Calculated properties

| compound | case | theory | remark | result |
|---|---|---|---|---|
| amorphous InGaZnO4 with a surface OH density of 6.9 nm⁻² | reaction O-InMe(dmp)* + H2O → O-In(OH)(dmp)* + CH4 (co-reactant's ligand exchange; following O-H* + InMe2(dmp) → O-InMe(dmp)* + CH4; the grafted In is bonded to two O of the surface; dmp = 3-dimethylaminopropyl), 1.16 nm² cell | transition-state theory on HSE06-D3(BJ)//r2SCAN+rVV10 | r2SCAN+rVV10 missed its lab check on barriers; one patch of a glass that a learned potential made; the barrier may be largely the molecule's release from another site | common logarithm of the rate coefficient in s⁻¹ for reaction from the adsorbed state at T = 300 °C 1.3; common logarithm of the rate coefficient in s⁻¹ for reaction from the adsorbed state at T = 400 °C 3.1 |
| Re(0001) with 1.0 F per nm² on its terrace | etch step *ReO3 + *F → ReO3F(g) (the Re is an adatom, and takes F from the terrace), 1.05 nm² cell | transition-state theory on RPBE//r2SCAN+rVV10 | not checked against measurements; the products lie above the transition state | log10 of the barrier-crossing rate constant in s⁻¹ at 25 °C 1.4; log10 of the barrier-crossing rate constant in s⁻¹ at 250 °C 6.4; log10 of the barrier-crossing rate constant in s⁻¹ at 600 °C 9.1 |
| low-cristobalite SiO2(101) with 4.9 single silanol groups per square nanometre | reaction O-H* + SiPh(OMe)3 → O-Si(OMe)3* + C6H6 (first ligand exchange), 1.63 nm² cell | transition-state theory on HSE06-D3(BJ)//r2SCAN+rVV10 | r2SCAN+rVV10 missed its lab check on barriers | log10 of the rate coefficient in s⁻¹ for crossing the barrier out of the adsorbed state at 100 °C -9.7; log10 of the rate coefficient in s⁻¹ for crossing the barrier out of the adsorbed state at 200 °C -5.0; log10 of the rate coefficient in s⁻¹ for crossing the barrier out of the adsorbed state at 300 °C -1.9; log10 of the rate coefficient in s⁻¹ for crossing the barrier out of the adsorbed state at 400 °C 0.3 |
| unpassivated, adsorbate-free Ge(001) surface, 2×1 | reaction GeH4(g) → GeH3* + H* (dissociative adsorption; GeH3 goes to the P atom and H to the Ge atom) at the two atoms of one dimer (bare Ge and bare P), 2.56 nm² cell | transition-state theory on HSE06-D3(BJ)//r2SCAN+rVV10 | r2SCAN+rVV10 missed its lab check on barriers | log10 of the rate coefficient in s⁻¹ for crossing the barrier out of the adsorbed state at 300 °C 7.8; log10 of the rate coefficient in s⁻¹ for crossing the barrier out of the adsorbed state at 400 °C 8.4; log10 of the rate coefficient in s⁻¹ for crossing the barrier out of the adsorbed state at 500 °C 8.9 |